Calculated properties

With r2SCAN, we obtain for a Cu atom occupying a Ti lattice site in anatase O2Ti (No. 141) (spin state with total moment 2 μB for defect charge -1 and 1 μB for defect charge -2) (remark: the carrier changes its orbital on the way; from an extrapolated curve; such barriers missed their lab check, and real ones can be far lower) a ΔEb for electron capture, q = -1 (classical, from potential energy curves along the configuration coordinate) of 0.01 eV.